Computed values

compound & space group & method & result \\
\hline
GePS & P2221, No. 17 & HSE06+D3 & average isotopically pure lattice thermal conductivity at room temperature (BTE, HSE06) 8.44 W/(m K) \\
Be5Cu2Ni5Zn2 & P4/mmm, No. 123 & DFT-r2SCAN & density ρ 7.28 g/cm^3; energy above the convex hull of competing phases 33 meV per atom; cohesive energy (E_coh) 4.10 eV atom⁻¹; density of states at the Fermi level 0.29 per eV per atom \\
CLuW3 & P4/mmm, No. 123 & DFT-r2SCAN & formation enthalpy -0.13 eV atom⁻¹ \\
O8Si2Sr2Th & R-3m, No. 166 & r2SCAN+rVV10 & magnetic moment per atom 0.00 μB/atom \\